{"compound": "monoclinic hafnium dioxide", "system": "nearest-neighbor La_Hf–Cu_i pair, charge +1, spin 1/2, about C1 symmetry, nucleus: Hf with 7 O at 2.05 to 2.23 Å and 1 Cu at 2.56 Å, 2.56 Å from the atom with the most spin", "method": "PBEsol on HSE06 geometries", "remark": "hardly checked against measurements for such a metal; the isotropic part lacks core polarization", "A_iso(¹⁷⁷Hf) [MHz]": -5.59, "¹⁷⁷Hf dipolar HFC A_dip (A∥ = A_iso + 2A_dip) [MHz]": -0.22}